Simulation summary

Q: What does r²SCAN+rVV10 give for tungsten trioxide (010) covered by rhodium(111)?
A: The spacing is 1.86 Å.

Q: What does r²SCAN+rVV10 give for gallium nitride (11−20) covered by iron(110)?
A: The spacing is 1.82 Å.

Q: What does r²SCAN+rVV10 give for Re(0001) on ScPO4(100) (zircon structure)?
A: The spacing is 2.12 Å.

Q: What does r²SCAN+rVV10 give for tetragonal zirconia-structured zirconia(101) covered by ruthenium aluminide (110)?
A: The spacing is 1.28 Å.

Q: What does r²SCAN+rVV10 give for calcium zirconate (001) covered by CuAu(101)?
A: The spacing is 1.98 Å.

Task: estimate the r²SCAN+rVV10 result for magnesium aluminate (001) covered by iridium(111).
Answer: spacing 2.41 Å

Q: What does r²SCAN+rVV10 give for tantalum disilicide (10−11) covered by iron(110)?
A: The spacing is 0.92 Å.

Q: What does r²SCAN+rVV10 give for yttrium disilicate (110) covered by chromium(110)?
A: The spacing is 1.89 Å.

Q: What does r²SCAN+rVV10 give for Cu(001) on In2O3(110) (bixbyite structure)?
A: The spacing is 1.82 Å.

Task: estimate the r²SCAN+rVV10 result for V(110) on NiSi(011) (MnP structure).
Answer: spacing 1.77 Å

Q: What does r²SCAN+rVV10 give for Cd(0001) on MoO2(010) (tugarinovite structure)?
A: The spacing is 2.26 Å.

Task: estimate the r²SCAN+rVV10 result for yttrium orthovanadate (100) covered by palladium(111).
Answer: spacing 1.96 Å

Q: What does r²SCAN+rVV10 give for hafnium carbide (110) covered by hafnium(0001)?
A: The spacing is 1.88 Å.

Task: estimate the r²SCAN+rVV10 result for TiO2-terminated strontium titanate (001) covered by rhenium(0001).
Answer: spacing 1.83 Å

Task: estimate the r²SCAN+rVV10 result for Pb-terminated lead titanate (100) covered by niobium(110).
Answer: spacing 2.32 Å

Task: estimate the r²SCAN+rVV10 result for molybdenum dioxide (−101) covered by rhodium(001).
Answer: spacing 1.32 Å